Computed values

With r²SCAN, we obtain for orthorhombic perovskite BaHfS3 an electron Frohlich coupling of 1.31, an electron polaron binding of 47 meV, an electron polaron mass of 0.43 m_e and a mean longitudinal polar phonon of 35 meV.